Crystal; Space group; Method; Electron effective mass m* [m0]
BaFe2S3; Pm, no. 6; DFT (r2SCAN); 21.00
Rb2CeNpS4; P2/m, no. 10; r2SCAN+rVV10; 0.76
GaPSe4; I-4, no. 82; r2SCAN+rVV10; 0.68
Sc2InPuO8; Cmmm, no. 65; DFT (r2SCAN); 13.00
AlOF; P2_1/c, no. 14; DFT (r2SCAN); 0.47
Ba(BrO3)2·H2O; C2/c; DFT (r2SCAN); 1.50
CuMn2(PO4)2; P-1, no. 2; r2SCAN+U; 8.10
K2AcReN4; I-4, no. 82; DFT (r2SCAN); 0.86